Computed values

[DFT (r2SCAN)] Ga₂Co₃Ge [No. 65], sheared by +2.4% between the [100] and [001] axes (remark: without LO-TO splitting): highest phonon wavenumber at q = 0 (without LO–TO splitting) = 269 cm⁻¹